{"formula": "Mg2PN3 (100)/cubic GeTe (110) heterojunction", "xc": "r2SCAN+rVV10 with HSE06 band edges", "valence-band edge of Mg2PN3 above that of GeTe [eV]": -1.09, "conduction-band edge of Mg2PN3 above that of GeTe [eV]": 3.78}
{"formula": "Cr (110)/LiTaO3 (10−10) stack", "xc": "r2SCAN+rVV10 with HSE06 band edges", "electron injection barrier [eV]": 0.63}